{"formula": "rearranged form of fluorinated α-Al2O3(1-102), with terminal F and bridging F, after replacing 4.9 O per nm² by 2 F each", "case": "1.22 nm² cell", "xc": "r²SCAN+rVV10", "remark": "a rebuilt layer, which a real surface needn't reach", "vacuum-referenced VBM of the slab's upper half [eV]": -9.22, "lowest unoccupied state in the upper half of the slab, referenced to the vacuum level [eV]": -2.95}
{"formula": "initially bare 4H-SiC(11-20) after adsorption of 3.7 I per nm²", "case": "1.07 nm² cell", "xc": "r²SCAN+rVV10", "remark": "this method missed its lab check on level shifts", "vacuum-referenced VBM of the slab's upper half [eV]": -5.29, "lowest unoccupied state in the upper half of the slab, referenced to the vacuum level [eV]": -4.33}
{"formula": "initially adsorbate-free p(2×2) buckled-dimer Si₀.₅Ge₀.₅(100), bearing 6.5 adsorbed Cl atoms per nm²", "case": "1.23 nm² cell", "xc": "HSE06//r²SCAN+rVV10", "remark": "one random arrangement of the alloy; r2SCAN+rVV10 missed its lab check on level shifts", "vacuum-referenced VBM of the slab's upper half [eV]": -6.58, "lowest unoccupied state in the upper half of the slab, referenced to the vacuum level [eV]": -4.89}
{"formula": "hydroxylated monoclinic ZrO2(001), with 7.5 bridging OH per nm², after adsorbing 7.5 HF per nm²", "case": "1.07 nm² cell", "xc": "HSE06//r²SCAN+rVV10", "remark": "a rebuilt layer, which a real surface needn't reach", "vacuum-referenced VBM of the slab's upper half [eV]": -7.69, "lowest unoccupied state in the upper half of the slab, referenced to the vacuum level [eV]": -2.24}
{"formula": "(2×1)-reconstructed Ge(100) carrying one H on every dimer atom and 0.8 adsorbed HF/nm²", "case": "1.28 nm² cell", "xc": "HSE06//r²SCAN+rVV10", "remark": "a rebuilt layer, which a real surface needn't reach; r2SCAN+rVV10 missed its lab check on level shifts", "vacuum-referenced VBM of the slab's upper half [eV]": -5.40, "lowest unoccupied state in the upper half of the slab, referenced to the vacuum level [eV]": -3.50}
{"formula": "surface obtained by adsorbing 7.8 HCl per nm² on the bare (101) face of anatase TiO₂", "case": "1.16 nm² cell", "xc": "HSE06//r²SCAN+rVV10", "remark": "a rebuilt layer, which a real surface needn't reach", "vacuum-referenced VBM of the slab's upper half [eV]": -8.72, "lowest unoccupied state in the upper half of the slab, referenced to the vacuum level [eV]": -5.58}
{"formula": "rearranged bare β-Si₃N₄(0001) after HF adsorption to a coverage of 2.7 nm⁻²", "case": "1.50 nm² cell", "xc": "HSE06//r²SCAN+rVV10", "remark": "a rebuilt layer, which a real surface needn't reach", "vacuum-referenced VBM of the slab's upper half [eV]": -6.68, "lowest unoccupied state in the upper half of the slab, referenced to the vacuum level [eV]": -1.73}
{"formula": "hydroxylated, reconstructed SrO-terminated (001) surface of tetragonal SrTiO₃, with OH bridging two Sr and lattice OH, after replacing 1.7 OH per nm² by Cl", "case": "1.21 nm² cell", "xc": "r²SCAN+rVV10", "vacuum-referenced VBM of the slab's upper half [eV]": -6.35, "lowest unoccupied state in the upper half of the slab, referenced to the vacuum level [eV]": -3.73}